Calculated properties

Co on the Al site in α-Al2O3 (charge -2, spin 1, about C3 symmetry, nucleus: Al with 6 O at 1.78 to 2.00 Å, 3.56 Å from the atom with the most spin, mean of 3 alike) was studied in PBEsol on HSE06 geometries (remark: the isotropic part lacks core polarization), where its isotropic ²⁷Al hyperfine coupling a equals 1.22 MHz and its axial ²⁷Al hyperfine coupling b (A∥ = a + 2b) equals 0.42 MHz.

An O–O defect pair (O_N–O_N) in wurtzite AlN in P63mc, no. 186 (charge +1, spin 1/2, about Cs symmetry, nucleus: Al with 3 N at 1.85 to 1.88 Å and 1 O at 1.87 Å, 3.21 Å from the atom with the most spin, mean of 2 alike) was studied in DD-PBE0 on HSE06 geometries (remark: this charge is never the stable one; the isotropic part lacks core polarization), where its isotropic ²⁷Al hyperfine coupling a equals 26.6 MHz and its axial ²⁷Al hyperfine coupling b (A∥ = a + 2b) equals 1.78 MHz.